{"compound": "near-interface oxygen vacancy in a-HfO2/a-InGa3Zn2O8", "system": "1.4 Å from interface 1 on the amorphous InGa3Zn2O8 side", "method": "r²SCAN", "remark": "one site in one model; one charge is only metastable; includes a wider rearrangement of the stack; a lower structure may be missing; the same calculation in HSE06 missed its lab check", "(+2/+1) charge transition level above the VBM of amorphous InGa3Zn2O8 [eV]": 3.26}